DFT results

1. monoclinic GeO6Si2 [No. 8]: r2SCAN Hill shear modulus 138.5 GPa, E_VRH 347.6 GPa, mixing energy relative to GeO2 and SiO2 in the C2/m structure 25.03 meV per atom, ν (Hill average) 0.255, longitudinal wave velocity of the polycrystalline aggregate 9.381 km/s, polycrystalline transverse sound velocity 5.383 km/s
2. hexagonal Rh2Ta [No. 194], neutral Ta vacancy (V_Ta), periodic cell with 36 atoms: PBEsol near-Fermi-level density of states (DOS, window half-width ≈ 0.4 eV) 0.580 states/eV per atom